DFT results

luzonite Ga0.75Al0.25As in P-43m, holes | HSE06 + spin-orbit coupling | maximum PF/τ at 300 K with a Seebeck coefficient of at least 100 μV/K in magnitude: 6.6 ×10¹⁰ W/(m K² s) | maximum PF/τ at 600 K with a Seebeck coefficient of at least 100 μV/K in magnitude: 28 ×10¹⁰ W/(m K² s)
zinc-blende InP in F-43m, electrons | r2SCAN + spin-orbit coupling | peak τ-scaled power factor σS²/τ at 300 K: 1.1 ×10¹⁰ W/(m K² s) | peak τ-scaled power factor σS²/τ at 600 K: 3.0 ×10¹⁰ W/(m K² s) | peak τ-scaled power factor σS²/τ at 900 K: 8.6 ×10¹⁰ W/(m K² s)
CuAu-ordered InCuSe2, conduction electrons | r2SCAN + spin-orbit coupling (remark: The undoped crystal's own electrons and holes change the coefficient by 10 μV/K or more up to 10¹⁸ per cm³ at 300 K, up to 10¹⁹ at 600 K and up to 10¹⁹ at 900 K, and the second set's often at heavier doping and lower temperature too. Those values hang on the gap, and on giving electrons and holes the same relaxation time. r2SCAN usually makes a gap too narrow) | peak τ-scaled power factor σS²/τ at 300 K: 0.62 ×10¹⁰ W/(m K² s) | peak τ-scaled power factor σS²/τ at 600 K: 2.9 ×10¹⁰ W/(m K² s) | peak τ-scaled power factor σS²/τ at 900 K: 7.8 ×10¹⁰ W/(m K² s)
Sr3Ga2P4 in C2/c, electrons | r2SCAN + spin-orbit coupling | peak τ-scaled power factor σS²/τ at 300 K: 16 ×10¹⁰ W/(m K² s) | peak τ-scaled power factor σS²/τ at 600 K: 33 ×10¹⁰ W/(m K² s) | peak τ-scaled power factor σS²/τ at 900 K: 43 ×10¹⁰ W/(m K² s)
orthorhombic Cu2BaS2, holes | r2SCAN + spin-orbit coupling | peak τ-scaled power factor σS²/τ at 300 K: 4.6 ×10¹⁰ W/(m K² s) | peak τ-scaled power factor σS²/τ at 600 K: 14 ×10¹⁰ W/(m K² s) | peak τ-scaled power factor σS²/τ at 900 K: 26 ×10¹⁰ W/(m K² s)
MgHgSe2 in Cm, holes | HSE06 + spin-orbit coupling | maximum PF/τ at 300 K with a Seebeck coefficient of at least 100 μV/K in magnitude: 7.2 ×10¹⁰ W/(m K² s)
SrAg2O4 in I41/a, holes | r2SCAN + spin-orbit coupling (remark: The undoped crystal's own electrons and holes change the coefficient by 10 μV/K or more up to 10¹⁹ per cm³ at 900 K, and the second set's often at heavier doping and lower temperature too. Those values hang on the gap, and on giving electrons and holes the same relaxation time. r2SCAN usually makes a gap too narrow. HSE06 gives these bands a gap of 2.47 eV; The holes are so heavy that they may hop rather than move in bands, which the calculation assumes) | peak τ-scaled power factor σS²/τ at 300 K: 19 ×10¹⁰ W/(m K² s) | peak τ-scaled power factor σS²/τ at 600 K: 24 ×10¹⁰ W/(m K² s) | peak τ-scaled power factor σS²/τ at 900 K: 26 ×10¹⁰ W/(m K² s)
tetragonal HfLa2N2Se2 in I4/mmm, conduction electrons | HSE06 + spin-orbit coupling | peak τ-scaled power factor σS²/τ at 300 K: 8.0 ×10¹⁰ W/(m K² s) | peak τ-scaled power factor σS²/τ at 600 K: 19 ×10¹⁰ W/(m K² s) | peak τ-scaled power factor σS²/τ at 900 K: 31 ×10¹⁰ W/(m K² s)
ZrCuSiAs-type ZnLaAsO, conduction electrons | HSE06 + spin-orbit coupling | maximum PF/τ at 600 K with a Seebeck coefficient of at least 100 μV/K in magnitude: 8.3 ×10¹⁰ W/(m K² s) | maximum PF/τ at 900 K with a Seebeck coefficient of at least 100 μV/K in magnitude: 18 ×10¹⁰ W/(m K² s)
tetragonal InCuPt2 in P4/mmm, holes | r2SCAN + spin-orbit coupling (remark: The undoped crystal's own electrons and holes change the coefficient by 10 μV/K or more up to 10²¹ per cm³ at 300 K, up to 10²¹ at 600 K and up to 10²¹ at 900 K, and the second set's often at heavier doping and lower temperature too. Those values hang on the overlap, and on giving electrons and holes the same relaxation time) | peak τ-scaled power factor σS²/τ at 300 K: 0.033 ×10¹⁰ W/(m K² s) | peak τ-scaled power factor σS²/τ at 600 K: 0.086 ×10¹⁰ W/(m K² s) | peak τ-scaled power factor σS²/τ at 900 K: 0.13 ×10¹⁰ W/(m K² s)
Li3NdSb2 in P-3m1, holes | hybrid DFT (HSE06) | maximum PF/τ at 300 K with a Seebeck coefficient of at least 100 μV/K in magnitude: 3.8 ×10¹⁰ W/(m K² s) | maximum PF/τ at 600 K with a Seebeck coefficient of at least 100 μV/K in magnitude: 11 ×10¹⁰ W/(m K² s) | maximum PF/τ at 900 K with a Seebeck coefficient of at least 100 μV/K in magnitude: 36 ×10¹⁰ W/(m K² s)
monoclinic InMgAgSe3 in Cm, conduction electrons | HSE06 + spin-orbit coupling | peak τ-scaled power factor σS²/τ at 300 K: 1.6 ×10¹⁰ W/(m K² s) | peak τ-scaled power factor σS²/τ at 600 K: 4.2 ×10¹⁰ W/(m K² s) | peak τ-scaled power factor σS²/τ at 900 K: 7.5 ×10¹⁰ W/(m K² s)
inverse spinel SnZn2O4 in Imma, holes | r2SCAN + spin-orbit coupling | peak τ-scaled power factor σS²/τ at 300 K: 24 ×10¹⁰ W/(m K² s) | peak τ-scaled power factor σS²/τ at 600 K: 33 ×10¹⁰ W/(m K² s) | peak τ-scaled power factor σS²/τ at 900 K: 38 ×10¹⁰ W/(m K² s)
Ag6TeO6 in R-3, holes | HSE06 + spin-orbit coupling | peak τ-scaled power factor σS²/τ at 300 K: 28 ×10¹⁰ W/(m K² s) | peak τ-scaled power factor σS²/τ at 600 K: 39 ×10¹⁰ W/(m K² s) | peak τ-scaled power factor σS²/τ at 900 K: 42 ×10¹⁰ W/(m K² s)
cubic AlF3 in Im-3, holes | HSE06 + spin-orbit coupling (remark: The holes are so heavy that they may hop rather than move in bands, which the calculation assumes) | peak τ-scaled power factor σS²/τ at 300 K: 28 ×10¹⁰ W/(m K² s) | peak τ-scaled power factor σS²/τ at 600 K: 38 ×10¹⁰ W/(m K² s) | peak τ-scaled power factor σS²/τ at 900 K: 40 ×10¹⁰ W/(m K² s)
orthorhombic PtPd2MgO6 in Cmmm, holes | r2SCAN + spin-orbit coupling (remark: The undoped crystal's own electrons and holes change the coefficient by 10 μV/K or more up to 10²⁰ per cm³ at 300 K, up to 10²⁰ at 600 K and up to 10²¹ at 900 K, and the second set's often at heavier doping and lower temperature too. Those values hang on the gap, and on giving electrons and holes the same relaxation time. r2SCAN usually makes a gap too narrow. HSE06 gives these bands a gap of 0.32 eV) | peak τ-scaled power factor σS²/τ at 300 K: 27 ×10¹⁰ W/(m K² s) | peak τ-scaled power factor σS²/τ at 600 K: 39 ×10¹⁰ W/(m K² s) | peak τ-scaled power factor σS²/τ at 900 K: 39 ×10¹⁰ W/(m K² s)